Computed values

DFT-PBEsol predicts that Ca<sub>4</sub>BiAs [I4mm, tetragonal] has a lowest optical phonon at the zone centre (negative if imaginary) of 70.12 cm⁻¹. DFT-PBE predicts that lanthanum orthotantalate [P-4m2, tetragonal] has a calculated smallest direct gap of 2.769 eV. DFT-PBE gives InAl5Sb6 [P31m] (-1.2% biaxial strain in the (10-10) plane) a calculated smallest direct gap of 0.694 eV. optB88-vdW predicts that ordered Sb<sub>2</sub>Se<sub>0.5</sub>Te<sub>2.5</sub> [R-3m, rhombohedral] has a formation energy of -0.17 eV per atom. DFT-PBEsol predicts that B<sub>6</sub>N<sub>5</sub>P [R3, rhombohedral] (-3.6% biaxial strain in the (0001) plane, other dimensions held) has a hole mass (harmonic mean over directions) of 0.755 m_e, an energy relative to the unstrained cell of 53.97 meV/atom and a mean in-plane stress, positive in tension of -37.75 GPa. PET-MAD-S 1.6 (machine-learned potential) gives Cs<sub>4</sub>PCl [P-6m2, hexagonal] a shear modulus (Hill average) of 5.57 GPa, a Young's modulus (Hill average) of 14.64 GPa, an elastic constant C11 of 25.56 GPa, an elastic constant C12 of 20.17 GPa, an elastic constant C13 of 3.97 GPa and an elastic constant C33 of 18.81 GPa. DFT-PBEsol predicts that ordered Al<sub>0.75</sub>Ga<sub>0.25</sub>P [P-43m, cubic] has a volume of 20.4 Å³ per atom. MACE-MPA-0 (machine-learned potential) gives TaTi<sub>3</sub>Si<sub>2</sub>Ge<sub>2</sub> [Pmmm, orthorhombic] (-1.5% biaxial strain in the (100) plane) an energy relative to the unstrained cell of 3.951 meV/atom and a mean in-plane stress, positive in tension of -2.675 GPa. DFT-PBE predicts that Al3PSb2 [I-4m2] (remark: without LO-TO splitting) has a highest zone-center phonon frequency of 374 cm⁻¹. DFT-PBEsol predicts that Hg<sub>2</sub>MgTe<sub>3</sub> [P3m1, trigonal] (remark: doubtful: the k-mesh, or the interpolation on it, may be too coarse) has an elastic constant C44 of 9.76 GPa, a Poisson's ratio (Hill average) of 0.372, a longitudinal speed of sound in a polycrystal of 2.887 km/s, a transverse speed of sound in a polycrystal of 1.302 km/s and an elastic Debye temperature of 134.7 K. HSE06@PBE predicts that ordered Ge<sub>0.5</sub>Si<sub>2.5</sub>N<sub>4</sub> [R-3m, rhombohedral] (+1.5% biaxial strain in the (0001) plane) has a calculated smallest direct gap of 3.515 eV. DFT-PBE gives SnWO5 [Pm] (+2.25% biaxial strain in the (010) plane) (remark: doubtful) a hole mass (harmonic mean over directions) of 2.084 m_e. DFT-PBE predicts that HfSnSe<sub>4</sub> [R-3m, rhombohedral] has a formation energy of -0.62 eV per atom. DFT (LDA) predicts that ordered Sn<sub>0.25</sub>Si<sub>0.75</sub> [Pmma, orthorhombic] has a density of states within about 0.2 eV of the Fermi level of 0.157 states/eV per atom. DFT (LDA) gives ordered Cd<sub>0.5</sub>Zn<sub>0.5</sub>S<sub>0.5</sub>Se<sub>0.5</sub> [P3m1, trigonal] (-0.8% uniaxial strain along [0001]) a volume of 22.8 Å³ per atom. DFT-PBEsol gives ordered InP<sub>0.25</sub>As<sub>0.75</sub> [Pmm2, orthorhombic] a density of 5.391 g/cm³, a mean distance to the nearest neighbour of 2.595 Å, a lattice constant a of 4.271 Å, a lattice constant b of 8.554 Å, a lattice constant c of 6.028 Å and a mean distance from the In site to its 4 nearest neighbours of 2.615 Å.